Calculated properties

r²SCAN gives tetragonal YPd9Bi2 in P4/mmm a DOS at the Fermi level (SOC included) of 0.45 per eV per atom.
r²SCAN predicts that tetragonal Ta5Cr4Al in P4/mmm has a DOS at the Fermi level (SOC included) of 0.54 per eV per atom and an atomisation energy per atom including spin-orbit effects of 5.49 eV per atom.
r²SCAN gives rhombohedral Sc4PtCu2Ag in R-3m a DOS at the Fermi level (SOC included) of 0.62 per eV per atom.
r²SCAN predicts that orthorhombic SrCa3Pt in Cmmm has a DOS at the Fermi level (SOC included) of 0.69 per eV per atom.
r²SCAN predicts that tetragonal Dy2Pd2Pb in P4/mbm has a DOS at the Fermi level (SOC included) of 0.52 per eV per atom.
r²SCAN gives TiTaCr4 in F-43m a DOS at the Fermi level (SOC included) of 0.54 per eV per atom and an atomisation energy per atom including spin-orbit effects of 4.31 eV per atom.
r²SCAN gives cubic TaCrMnGa in F-43m a DOS at the Fermi level (SOC included) of 0.03 per eV per atom.
r²SCAN predicts that tetragonal CuAu4Zn5 in P4/mmm has a DOS at the Fermi level (SOC included) of 0.23 per eV per atom.
r²SCAN gives Zr4IrAu in P4/mmm a DOS at the Fermi level (SOC included) of 0.60 per eV per atom.
r²SCAN gives rhombohedral BaPa4O10 in R-3m a DOS at the Fermi level (SOC included) of 0.50 per eV per atom.
r²SCAN predicts that Eu2Pt7 in P63/mmc has a DOS at the Fermi level (SOC included) of 1.37 per eV per atom.
r²SCAN predicts that monoclinic Sc4Pt2Ga5 in P2/m has a DOS at the Fermi level (SOC included) of 0.48 per eV per atom.
r²SCAN gives orthorhombic Hf2In3 in Fdd2 a DOS at the Fermi level (SOC included) of 0.41 per eV per atom.
r²SCAN gives orthorhombic WFe2B4 in Immm a DOS at the Fermi level (SOC included) of 0.31 per eV per atom and an atomisation energy per atom including spin-orbit effects of 6.18 eV per atom.
r²SCAN predicts that tetragonal Sc5Ga2Sb in I4/mcm has a DOS at the Fermi level (SOC included) of 0.83 per eV per atom.
r²SCAN gives monoclinic HfTi2Mn9 in C2/m a DOS at the Fermi level (SOC included) of 0.58 per eV per atom and an atomisation energy per atom including spin-orbit effects of 3.73 eV per atom.
r²SCAN gives tetragonal La5Ga2Bi in I4/mcm a DOS at the Fermi level (SOC included) of 0.71 per eV per atom.
r²SCAN predicts that NbNi6Te2 in I4mm has a DOS at the Fermi level (SOC included) of 0.54 per eV per atom.
r²SCAN predicts that tetragonal Mg3Pd12Bi in P4/mmm has a DOS at the Fermi level (SOC included) of 0.73 per eV per atom.
r²SCAN gives Sc3AuN in R-3c a DOS at the Fermi level (SOC included) of 0.78 per eV per atom.
r²SCAN predicts that tetragonal Sr2Pt4In3Sb in P-4m2 has a DOS at the Fermi level (SOC included) of 0.35 per eV per atom.
r²SCAN predicts that orthorhombic Ti6TaNb2 in Ibam has a DOS at the Fermi level (SOC included) of 0.98 per eV per atom and an atomisation energy per atom including spin-orbit effects of 5.28 eV per atom.
r²SCAN gives orthorhombic TaNiB2 in Pnma a DOS at the Fermi level (SOC included) of 0.21 per eV per atom and an atomisation energy per atom including spin-orbit effects of 6.79 eV per atom.
r²SCAN gives Pd2AuSn in Fm-3m a DOS at the Fermi level (SOC included) of 0.37 per eV per atom.